Relaxed structures from a DFT study of Rh on Si's site at the 90° Shockley partial in Si (Fd-3m)

They can include metastable forms and reference structures, such as a clean host or a free molecule. Learned potentials proposed many of the starting structures, and made any amorphous part.

The defect in the dipole's cell (RhSi575, charge -1), relaxed in r2SCAN:
576
Lattice="18.8433 -18.9121 -0.0004 21.0148 18.9121 -0.0003 0 0 15.3992" pbc="T T T"
Si 16.453 -12.991 0.046
Si 23.084 -12.986 0.046
Si 18.669 -12.201 0.04
Si 25.255 -12.148 0.04
Si 11.932 -9.846 0.031
Si 18.641 -9.84 0
Si 14.17 -9.045 -0.001
Si 9.704 -5.788 0.047
Si 30.728 5.801 0.038
Si 32.954 6.669 0.045
Si 26.258 9.042 0.004
Si 21.786 9.849 -0.001
Si 28.494 9.853 0.033
Si 15.16 12.175 0.032
Si 21.751 12.21 0.037
Si 17.334 13.004 0.037
Si 23.967 12.995 0.048
Si 21.005 -16.15 0.1
Si 16.547 -15.352 0.086
Si 7.473 -6.659 0.051
Si 9.694 -3.371 0.068
Si 31.805 -2.885 0.057
Si 5.063 -2.748 0.108
Si 35.35 2.753 0.097
Si 8.645 2.9 0.129
Si 30.742 3.394 0.053
Si 4.338 3.572 0.102
Si 17.232 15.356 0.086
Si 23.867 15.356 0.09
Si 19.409 16.163 0.096
Si 31.328 -0.61 0.25
Si 37.92 -0.393 0.187
Si 2.475 0.403 0.189
Si 35.649 0.391 0.24
Si 4.733 -0.392 0.259
Si 9.088 0.621 0.533
Si 11.359 0.631 1.425
Si 15.748 -0.394 1.693
Rh 29.407 -0.365 1.655
Si 24.714 0.378 1.707
Si 13.149 -3.472 1.825
Si 19.906 -3.539 1.831
Si 26.528 -3.492 1.836
Si 15.45 -2.739 1.821
Si 22.143 -2.735 1.824
Si 28.698 -2.568 1.818
Si 22.438 -0.388 1.758
Si 18.012 0.394 1.757
Si 18.289 2.744 1.818
Si 24.99 2.727 1.828
Si 11.775 2.913 1.785
Si 27.297 3.446 1.842
Si 20.527 3.546 1.832
Si 13.99 3.601 1.804
Si 14.051 5.94 1.843
Si 15.292 -9.842 1.929
Si 21.959 -9.828 1.921
Si 28.517 -9.789 1.868
Si 17.524 -9.055 1.918
Si 24.157 -9.007 1.912
Si 30.719 -6.766 1.859
Si 17.56 -6.691 1.877
Si 24.196 -6.654 1.876
Si 13.084 -5.853 1.88
Si 19.793 -5.899 1.87
Si 26.407 -5.852 1.858
Si 27.347 5.832 1.889
Si 20.633 5.906 1.869
Si 16.258 6.706 1.866
Si 22.868 6.694 1.88
Si 9.684 6.806 1.862
Si 16.278 9.05 1.904
Si 22.899 9.058 1.918
Si 11.896 9.827 1.866
Si 25.132 9.839 1.931
Si 18.475 9.855 1.915
Si 17.691 -16.141 2.018
Si 19.889 -15.346 2.016
Si 13.083 -13.025 1.977
Si 19.789 -12.988 1.97
Si 15.311 -12.214 1.965
Si 21.988 -12.187 1.964
Si 10.813 -9.028 1.957
Si 10.826 -6.622 1.96
Si 32.897 -5.963 1.955
Si 6.316 -5.888 1.981
Si 32.827 -3.631 2.012
Si 6.242 -3.515 2.019
Si 34.963 -2.761 2.017
Si 8.463 -2.648 2.03
Si 31.935 2.65 2.007
Si 5.437 2.771 2.037
Si 34.164 3.512 2.008
Si 7.565 3.664 2.042
Si 7.506 5.997 1.97
Si 29.598 6.62 1.955
Si 29.609 9.027 1.958
Si 18.435 12.21 1.956
Si 25.106 12.212 1.967
Si 20.634 13.002 1.967
Si 20.527 15.359 2.011
Si 22.725 16.151 2.021
Si 1.401 -0.4 2.105
Si 39.005 0.409 2.097
Si 34.507 -0.43 2.158
Si 5.802 0.423 2.208
Si 32.163 0.285 2.256
Si 8.083 -0.31 2.392
Si 12.375 -0.302 3.42
Si 27.968 0.174 3.446
Si 14.67 0.408 3.592
Si 29.612 -3.686 3.707
Si 25.407 -2.744 3.738
Si 12.025 -2.645 3.741
Si 19.091 -0.4 3.688
Si 25.691 -0.403 3.668
Si 21.351 0.404 3.691
Si 14.998 2.752 3.72
Si 17.222 3.539 3.745
Si 10.773 3.763 3.736
Si 18.636 -9.844 3.848
Si 25.228 -9.815 3.839
Si 14.165 -9.052 3.849
Si 20.85 -9.049 3.839
Si 27.423 -9.035 3.794
Si 14.196 -6.669 3.809
Si 20.883 -6.692 3.8
Si 27.427 -6.712 3.779
Si 29.632 -6.003 3.765
Si 16.451 -5.902 3.797
Si 23.095 -5.888 3.793
Si 16.553 -3.538 3.752
Si 23.195 -3.537 3.757
Si 18.816 -2.751 3.752
Si 28.378 2.557 3.751
Si 21.616 2.755 3.753
Si 23.881 3.535 3.755
Si 17.324 5.896 3.785
Si 23.976 5.9 3.799
Si 10.778 6.068 3.774
Si 12.996 6.749 3.772
Si 19.54 6.698 3.797
Si 26.232 6.662 3.812
Si 12.996 9.071 3.79
Si 19.57 9.057 3.835
Si 15.194 9.843 3.831
Si 21.786 9.848 3.847
Si 21.004 -16.151 3.949
Si 16.542 -15.355 3.934
Si 16.45 -12.994 3.894
Si 23.083 -12.987 3.895
Si 18.666 -12.204 3.888
Si 25.255 -12.15 3.887
Si 11.925 -9.857 3.881
Si 7.474 -6.659 3.9
Si 9.704 -5.788 3.897
Si 9.695 -3.371 3.918
Si 35.343 2.752 3.941
Si 30.699 3.353 3.903
Si 30.707 5.775 3.891
Si 32.938 6.653 3.896
Si 26.257 9.046 3.851
Si 28.494 9.853 3.881
Si 15.157 12.179 3.871
Si 21.751 12.209 3.885
Si 17.332 13.006 3.884
Si 23.967 12.995 3.896
Si 17.228 15.36 3.933
Si 23.867 15.356 3.938
Si 19.407 16.163 3.939
Si 31.751 -2.869 3.962
Si 5.064 -2.748 3.957
Si 37.905 -0.394 4.01
Si 2.474 0.402 4.036
Si 35.625 0.388 4.048
Si 8.647 2.9 3.979
Si 4.337 3.571 3.95
Si 4.733 -0.392 4.107
Si 31.211 -0.603 4.313
Si 9.091 0.621 4.383
Si 28.978 -0.615 5.348
Si 11.362 0.631 5.275
Si 15.747 -0.393 5.543
Si 22.39 -0.385 5.634
Si 18.011 0.394 5.607
Si 24.636 0.406 5.595
Si 11.776 2.914 5.635
Si 28.519 -9.788 5.716
Si 30.727 -6.762 5.699
Si 17.559 -6.691 5.728
Si 24.162 -6.693 5.723
Si 13.083 -5.854 5.729
Si 19.791 -5.9 5.721
Si 26.365 -5.921 5.702
Si 26.424 -3.586 5.668
Si 13.149 -3.472 5.675
Si 19.899 -3.541 5.685
Si 28.639 -2.905 5.656
Si 15.45 -2.739 5.671
Si 22.133 -2.736 5.679
Si 18.289 2.743 5.667
Si 24.967 2.746 5.687
Si 20.526 3.547 5.681
Si 27.274 3.455 5.677
Si 13.991 3.6 5.654
Si 27.338 5.841 5.733
Si 14.052 5.94 5.692
Si 20.633 5.906 5.718
Si 16.259 6.705 5.714
Si 22.867 6.694 5.728
Si 9.685 6.806 5.711
Si 16.278 9.05 5.75
Si 11.899 9.83 5.709
Si 13.086 -13.021 5.825
Si 19.782 -12.995 5.819
Si 15.313 -12.211 5.813
Si 21.98 -12.198 5.813
Si 15.292 -9.84 5.778
Si 21.945 -9.844 5.77
Si 17.524 -9.055 5.768
Si 10.811 -9.029 5.807
Si 24.14 -9.036 5.761
Si 10.826 -6.622 5.809
Si 32.91 -5.969 5.803
Si 6.317 -5.888 5.83
Si 7.507 5.998 5.818
Si 29.592 6.619 5.805
Si 29.607 9.026 5.807
Si 22.898 9.058 5.766
Si 25.131 9.842 5.779
Si 18.476 9.854 5.763
Si 18.435 12.21 5.802
Si 25.106 12.214 5.815
Si 20.634 13.003 5.814
Si 17.686 -16.145 5.864
Si 19.885 -15.351 5.864
Si 32.845 -3.637 5.864
Si 6.243 -3.515 5.868
Si 34.977 -2.754 5.869
Si 8.464 -2.648 5.879
Si 1.393 -0.402 5.947
Si 38.99 0.404 5.932
Si 31.944 2.659 5.858
Si 5.438 2.771 5.885
Si 34.168 3.519 5.856
Si 7.566 3.665 5.89
Si 20.527 15.36 5.856
Si 22.726 16.15 5.868
Si 34.586 -0.41 6.016
Si 5.805 0.423 6.055
Si 8.085 -0.31 6.24
Si 32.295 0.315 6.154
Si 12.377 -0.301 7.272
Si 28.018 0.307 7.333
Si 14.674 0.409 7.446
Si 19.074 -0.398 7.549
Si 25.731 -0.397 7.482
Si 27.421 -9.047 7.646
Si 27.423 -6.728 7.628
Si 29.643 -6.055 7.629
Si 16.451 -5.901 7.648
Si 23.097 -5.886 7.644
Si 29.645 -3.754 7.596
Si 16.551 -3.538 7.604
Si 23.2 -3.53 7.608
Si 18.812 -2.75 7.606
Si 25.421 -2.742 7.588
Si 12.025 -2.644 7.592
Si 21.324 0.409 7.561
Si 28.388 2.649 7.608
Si 14.999 2.754 7.572
Si 21.607 2.76 7.608
Si 17.224 3.538 7.596
Si 23.869 3.548 7.615
Si 10.772 3.762 7.585
Si 17.325 5.895 7.634
Si 10.778 6.068 7.624
Si 12.996 6.75 7.62
Si 19.541 6.696 7.648
Si 12.997 9.072 7.637
Si 16.453 -12.99 7.744
Si 23.081 -12.991 7.744
Si 18.668 -12.202 7.738
Si 25.254 -12.157 7.738
Si 11.928 -9.851 7.731
Si 18.637 -9.842 7.698
Si 25.224 -9.823 7.69
Si 14.167 -9.049 7.699
Si 20.852 -9.048 7.69
Si 14.197 -6.667 7.659
Si 20.884 -6.689 7.651
Si 9.704 -5.788 7.746
Si 30.714 5.791 7.742
Si 23.97 5.909 7.654
Si 26.227 6.668 7.662
Si 32.945 6.661 7.746
Si 26.255 9.05 7.701
Si 19.571 9.056 7.684
Si 15.197 9.838 7.679
Si 21.787 9.846 7.697
Si 28.493 9.855 7.731
Si 15.164 12.172 7.72
Si 21.752 12.208 7.733
Si 17.338 13.004 7.733
Si 23.968 12.993 7.746
Si 21.003 -16.152 7.796
Si 16.549 -15.35 7.783
Si 7.473 -6.657 7.75
Si 9.694 -3.37 7.768
Si 31.772 -2.887 7.807
Si 5.064 -2.749 7.804
Si 35.351 2.757 7.791
Si 8.646 2.9 7.828
Si 30.722 3.374 7.757
Si 4.337 3.568 7.799
Si 17.238 15.357 7.782
Si 23.869 15.355 7.786
Si 19.415 16.161 7.79
Si 37.932 -0.393 7.869
Si 2.475 0.402 7.877
Si 35.67 0.399 7.917
Si 4.734 -0.392 7.952
Si 31.318 -0.606 8.173
Si 9.088 0.621 8.232
Si 11.359 0.632 9.125
Si 29.071 -0.619 9.154
Si 15.748 -0.393 9.4
Si 24.673 0.404 9.43
Si 26.436 -3.583 9.518
Si 13.149 -3.471 9.526
Si 19.902 -3.539 9.535
Si 28.653 -2.9 9.498
Si 15.451 -2.739 9.524
Si 22.138 -2.734 9.53
Si 22.413 -0.385 9.475
Si 18.012 0.395 9.472
Si 18.288 2.745 9.522
Si 24.975 2.749 9.533
Si 11.775 2.915 9.485
Si 20.526 3.547 9.539
Si 27.275 3.484 9.539
Si 13.989 3.604 9.504
Si 14.049 5.945 9.544
Si 15.294 -9.838 9.628
Si 21.948 -9.842 9.619
Si 28.519 -9.794 9.568
Si 17.526 -9.053 9.618
Si 24.143 -9.034 9.611
Si 30.737 -6.786 9.565
Si 17.56 -6.69 9.578
Si 24.167 -6.69 9.572
Si 13.085 -5.852 9.58
Si 19.793 -5.898 9.572
Si 26.372 -5.921 9.551
Si 20.633 5.907 9.572
Si 27.337 5.861 9.587
Si 16.259 6.702 9.563
Si 22.867 6.696 9.586
Si 9.684 6.802 9.562
Si 16.28 9.045 9.598
Si 22.898 9.06 9.621
Si 11.904 9.812 9.567
Si 25.132 9.837 9.634
Si 18.477 9.852 9.613
Si 17.694 -16.141 9.714
Si 19.89 -15.348 9.714
Si 13.091 -13.017 9.675
Si 19.786 -12.992 9.669
Si 15.317 -12.209 9.664
Si 21.983 -12.196 9.663
Si 10.813 -9.025 9.657
Si 10.827 -6.62 9.66
Si 32.918 -5.982 9.652
Si 6.316 -5.887 9.681
Si 32.859 -3.652 9.714
Si 6.241 -3.514 9.719
Si 34.988 -2.759 9.717
Si 8.463 -2.648 9.729
Si 31.958 2.656 9.711
Si 5.435 2.769 9.736
Si 34.178 3.523 9.706
Si 7.564 3.662 9.741
Si 7.506 5.994 9.669
Si 29.596 6.628 9.656
Si 29.609 9.033 9.657
Si 18.44 12.207 9.652
Si 25.105 12.211 9.668
Si 20.638 13 9.664
Si 20.535 15.356 9.706
Si 22.731 16.15 9.718
Si 1.412 -0.401 9.796
Si 39.023 0.411 9.781
Si 34.621 -0.411 9.872
Si 5.797 0.421 9.906
Si 32.338 0.312 10.03
Si 8.08 -0.309 10.09
Si 12.372 -0.301 11.121
Si 28.07 0.312 11.144
Si 25.775 -0.393 11.319
Si 14.666 0.41 11.295
Si 29.656 -3.741 11.448
Si 25.437 -2.736 11.438
Si 12.023 -2.644 11.442
Si 19.102 -0.398 11.403
Si 21.368 0.403 11.42
Si 14.996 2.755 11.421
Si 17.22 3.542 11.448
Si 10.771 3.763 11.437
Si 18.641 -9.838 11.548
Si 25.226 -9.821 11.54
Si 14.17 -9.046 11.549
Si 20.855 -9.044 11.54
Si 27.422 -9.044 11.496
Si 14.2 -6.665 11.509
Si 20.889 -6.686 11.501
Si 27.427 -6.724 11.48
Si 29.646 -6.044 11.479
Si 16.455 -5.899 11.499
Si 23.104 -5.881 11.493
Si 16.556 -3.535 11.455
Si 23.213 -3.524 11.456
Si 18.82 -2.749 11.458
Si 28.404 2.652 11.45
Si 21.619 2.756 11.461
Si 23.884 3.537 11.472
Si 17.323 5.898 11.487
Si 23.976 5.901 11.507
Si 10.777 6.069 11.477
Si 19.539 6.699 11.5
Si 26.234 6.658 11.527
Si 12.994 6.752 11.478
Si 12.995 9.075 11.502
Si 19.569 9.058 11.536
Si 15.2 9.829 11.528
Si 21.785 9.849 11.549
Si 21.003 -16.152 11.649
Si 16.557 -15.346 11.633
Si 16.459 -12.986 11.594
Si 23.081 -12.99 11.595
Si 18.673 -12.199 11.588
Si 25.254 -12.155 11.588
Si 11.931 -9.848 11.58
Si 7.473 -6.657 11.601
Si 9.704 -5.787 11.596
Si 9.693 -3.37 11.618
Si 31.79 -2.891 11.65
Si 35.363 2.762 11.641
Si 30.733 3.383 11.604
Si 30.72 5.797 11.59
Si 32.951 6.666 11.596
Si 26.258 9.044 11.559
Si 28.493 9.856 11.582
Si 15.171 12.159 11.568
Si 21.751 12.21 11.587
Si 17.342 12.998 11.583
Si 23.967 12.995 11.598
Si 17.249 15.35 11.63
Si 23.867 15.356 11.639
Si 19.423 16.159 11.636
Si 5.063 -2.748 11.657
Si 37.964 -0.392 11.71
Si 2.47 0.401 11.738
Si 8.645 2.901 11.679
Si 4.336 3.569 11.651
Si 4.731 -0.392 11.808
Si 35.722 0.408 11.754
Si 31.344 -0.61 12.015
Si 9.086 0.621 12.083
Si 29.097 -0.592 12.997
Si 11.357 0.631 12.975
Si 15.745 -0.392 13.244
Si 28.669 -2.877 13.349
Si 22.473 -0.387 13.338
Si 18.01 0.396 13.311
Si 24.767 0.383 13.312
Si 11.774 2.913 13.335
Si 28.518 -9.785 13.422
Si 17.566 -6.686 13.428
Si 24.172 -6.685 13.422
Si 30.723 -6.75 13.434
Si 13.084 -5.853 13.429
Si 19.801 -5.895 13.423
Si 26.377 -5.911 13.4
Si 26.452 -3.573 13.371
Si 13.148 -3.471 13.374
Si 19.915 -3.535 13.386
Si 15.45 -2.738 13.371
Si 22.156 -2.732 13.383
Si 18.289 2.745 13.369
Si 24.996 2.733 13.39
Si 27.302 3.434 13.413
Si 20.527 3.548 13.385
Si 13.989 3.601 13.354
Si 27.352 5.829 13.449
Si 14.05 5.94 13.395
Si 20.632 5.907 13.42
Si 16.258 6.706 13.417
Si 22.868 6.695 13.434
Si 9.684 6.809 13.414
Si 11.895 9.839 13.427
Si 13.098 -13.01 13.525
Si 19.785 -12.992 13.52
Si 15.323 -12.203 13.513
Si 21.983 -12.195 13.514
Si 15.299 -9.833 13.478
Si 21.95 -9.84 13.47
Si 10.814 -9.026 13.507
Si 17.53 -9.049 13.468
Si 24.145 -9.03 13.461
Si 10.826 -6.62 13.509
Si 32.922 -5.996 13.495
Si 6.316 -5.888 13.532
Si 32.874 -3.676 13.549
Si 7.507 5.999 13.521
Si 29.6 6.626 13.507
Si 29.609 9.031 13.506
Si 16.278 9.051 13.455
Si 22.898 9.059 13.469
Si 25.131 9.84 13.484
Si 18.476 9.854 13.466
Si 18.437 12.209 13.507
Si 25.105 12.213 13.518
Si 20.635 13.003 13.517
Si 17.69 -16.143 13.569
Si 19.888 -15.349 13.566
Si 6.242 -3.514 13.57
Si 34.994 -2.764 13.557
Si 8.463 -2.648 13.579
Si 31.972 2.67 13.554
Si 5.436 2.771 13.587
Si 34.187 3.532 13.555
Si 7.565 3.666 13.592
Si 20.528 15.36 13.562
Si 22.726 16.151 13.572
Si 1.399 -0.4 13.659
Si 34.67 -0.41 13.686
Si 39 0.406 13.652
Si 32.426 0.339 13.816
Si 5.8 0.423 13.757
Si 8.082 -0.31 13.941
Si 12.374 -0.302 14.97
Si 28.309 0.188 15.139
Si 14.669 0.408 15.143
Si 19.093 -0.399 15.238
Si 25.908 -0.422 15.206
Si 21.353 0.404 15.246
Si 27.423 -9.027 15.349
Si 27.428 -6.703 15.336
Si 29.627 -5.972 15.347
Si 16.454 -5.899 15.347
Si 23.11 -5.879 15.345
Si 29.631 -3.644 15.348
Si 16.555 -3.536 15.302
Si 23.226 -3.525 15.31
Si 18.818 -2.749 15.302
Si 25.453 -2.738 15.301
Si 12.024 -2.645 15.291
Si 28.454 2.597 15.338
Si 14.997 2.752 15.27
Si 21.619 2.755 15.304
Si 17.221 3.54 15.296
Si 23.884 3.535 15.314
Si 10.771 3.763 15.286
Si 17.324 5.897 15.336
Si 10.777 6.068 15.325
Si 12.995 6.75 15.323
Si 19.54 6.698 15.349
Si 12.995 9.072 15.345
Si 25.229 -9.812 15.392
Si 20.856 -9.044 15.39
Si 14.2 -6.664 15.359
Si 20.894 -6.686 15.352
Si 23.977 5.899 15.352
Si 26.234 6.657 15.369
Si 19.57 9.057 15.386
Si 15.194 9.841 15.385
